Computed values

amorphous InGaZnO4, O atom (neighbours Ga at 1.83 Å (which has 4 O), Zn at 1.89 Å (4 O), Zn at 2.05 Å (5 O)), defect-free, quenched sample 6, 1 eV broadening, energy scale calibrated to ZnO's measured peak
functional: r2SCAN with half a core hole
remark: not checked against measurements; a learned potential made the glass
O K-edge XANES peak height (absolute cross section, peak 1 of 3): 0.98 Mb
O K-edge XANES peak height (absolute cross section, 2nd of 3 peaks): 1.10 Mb
oxygen K-edge X-ray absorption cross section at peak 3 of 3: 0.42 Mb